r2SCAN+rVV10 run on TiN(111), with a full layer of O in the places of the next N, and H on one O in three, carrying the product of O-H* + Ru(EtCp)2 → O-Ru(EtCp)* + EtCpH, reaction Ru(EtCp)* + H2 → RuH(EtCp)* + H* (with that H on an atom that held the fragment), 0.93 nm² cell (remark: the precursor's own reaction is doubtful; the reference surface relaxed to a lower form) finished: length of the new H-O bond in the product = 1.06 Å, length of the new Ru-H bond in the product = 1.66 Å
r2SCAN+rVV10 run on amorphous Al2O3 with 7.2 OH per nm², carrying the product of O-H* + Ru(EtCp)(dmpd) → O-Ru(EtCp)* + Hdmpd, reaction Ru(EtCp)* + H2 → RuH(EtCp)* + H* (with that H on an atom that held the fragment), 1.11 nm² cell (remark: one patch of a glass that a learned potential made; the slab has a lower form) finished: length of the new H-O bond in the product = 0.97 Å, length of the new Ru-H bond in the product = 1.67 Å
r2SCAN+rVV10 run on amorphous WO3 with 4.1 OH per nm² (a model of tungsten's native oxide), carrying the product of O-H* + Mo(MeCp)(CO)2(NO) → O-Mo(CO)2(NO)* + MeCpH, reaction Mo(CO)2(NO)* + H2 → MoH(CO)2(NO)* + H* (with that H on an atom that held the fragment), 1.46 nm² cell (remark: one patch of a glass that a learned potential made; the path was followed in a higher electronic state; the precursor's own reaction is doubtful) finished: length of the new H-O bond in the product = 0.97 Å, length of the new Mo-H bond in the product = 1.75 Å
r2SCAN+rVV10 run on amorphous MoO3 with 4.1 OH per nm² (a model of molybdenum's native oxide), carrying the product of Mo(cht)(CO)3 → Mo(cht)(CO)2* + CO, reaction Mo(cht)(CO)2* + H2 → MoH(cht)(CO)2* + H* (with that H on an atom that held the fragment), 1.46 nm² cell (remark: one patch of a glass that a learned potential made; the precursor's own reaction is doubtful; the reference surface relaxed to a lower form; the surface rearranged as it relaxed) finished: length of the new H-O bond in the product = 0.97 Å, length of the new Mo-H bond in the product = 1.73 Å